Calculated properties

Crystal & Space group & Case & Theory & Relative volume change [%] \\
\hline
MnNi$_5$Ga$_4$ & P4/mmm, #123 & at 20 GPa & r2SCAN meta-GGA & -9.039 \\
InB$_2$N$_3$ & P6$_3$/m, #176 & at 1 GPa & r2SCAN+rVV10 & -2.133 \\
Ba$_2$SrRu$_3$O$_9$ & R$\bar{3}$m, #166 & at 3 GPa & r2SCAN meta-GGA & -2.271 \\
LaTaO$_4$ & I4$_1$/a, #88 & at 5 GPa & r2SCAN meta-GGA & -3.914 \\
TiCo$_4$Al$_3$ & I4/mmm, #139 & at 12 GPa & r2SCAN meta-GGA & -5.512 \\
SnPt$_3$S$_4$Se$_4$ & P3m1, #156 & at 0.5 GPa & r2SCAN+D3(BJ) & -1.795 \\
Ni$_8$AuInSn$_2$ & P3m1, #156 & at 4 GPa & r2SCAN meta-GGA & -2.365 \\
Fe$_3$Ni$_5$ & R$\bar{3}$m, #166 & at 2.5 GPa & r2SCAN meta-GGA & -1.228 \\